First-principles data

amorphous SiO$_{2}$ film surface with an areal OH density of 4.1/nm², reaction O-H* + Mo(NtBu)2(NMe2)2 → O-Mo(NtBu)2(NMe2)* + HNMe2 (Mo(NtBu)2(NMe2)2 = bis(tert-butylimido)bis(dimethylamido)molybdenum) at a full inhibitor layer of (dimethylamino)trimethylsilane (bound by SiMe3(NMe2) + H* → SiC3H9* + C2H7N; 2.8 per nm²), less one molecule per cell,, 1.45 nm² supercell / r2SCAN+rVV10 (remark: one patch of a glass that a learned potential made; the slab has a lower form) / Bader charge of the reacting O atom at the transition state -1.57 e / Bader charge of the reacting H atom at the transition state 0.50 e / Bader charge of the reacting Mo atom at the transition state 2.25 e / Bader charge of the reacting N atom at the transition state -1.19 e
amorphous HfO$_{2}$ film surface with an areal OH density of 6.7/nm², reaction C6H13S* → C6H12 + S* + H* at a full inhibitor layer of hexanethiol (bound by HexSH + OH* → C6H13S* + H2O; 4.2 per nm²), 1.19 nm² supercell / r2SCAN+rVV10 (remark: one patch of a glass that a learned potential made) / Bader charge of the reacting O atom at the transition state -1.33 e / Bader charge of the reacting S atom at the transition state -0.98 e / Bader charge of the reacting H atom at the transition state 0.47 e
amorphous Al2O3 with 7.2 OH per nm², reaction O-H* + AlMe3 → O-AlMe2* + CH4 (AlMe3 = trimethylaluminium) at a full inhibitor layer of (dimethylamino)trimethylsilane (bound by SiMe3(NMe2) + H* → SiC3H9* + C2H7N; 2.7 per nm²), less one molecule per cell,, 1.11 nm² cell / r2SCAN+rVV10 (remark: one patch of a glass that a learned potential made; the slab has a lower form) / Bader charge of the reacting O atom at the transition state -1.57 e / Bader charge of the reacting H atom at the transition state 0.48 e / Bader charge of the reacting Al atom at the transition state 2.44 e / Bader charge of the reacting C atom at the transition state -0.69 e